Calculated properties

crystal	space group	system	theory	result
cubic cobalt disilicide	Fm-3m	freestanding 0.31 nm thick membrane with (111) surface orientation, made, 3 atomic layers, both faces Si-terminated and cut 0.77 Å above the next Co layer	r²SCAN	relaxed d_1,2 (top layer = 1) 0.598 angstrom; relaxed d_2,3 (top layer = 1) 0.598 angstrom
cubic cobalt monoaluminide	Pm-3m	freestanding 1.8 nm thick membrane with (110) surface orientation, made, 9 atomic layers	GGA-PBEsol	relaxed d_1,2 (top layer = 1) 2.013 angstrom; relaxed d_2,3 (top layer = 1) 1.991 angstrom; relaxed d_3,4 (top layer = 1) 1.996 angstrom